DFT results

Crystal, Symmetry, Method, Relative energy E_rel (reference: R3̄ structure) [meV atom⁻¹]
Sc₂Se₃, "C2/m, #12", DFT-LDA, -24.86